Formula & Space group & Method & Lowest energy change on exchanging the positions of two dissimilar atoms [eV] \\
\hline
3R-copper aluminum dioxide & - & r2SCAN & 5.22 \\
NiFeSi & Pnma & r2SCAN & 0.48 \\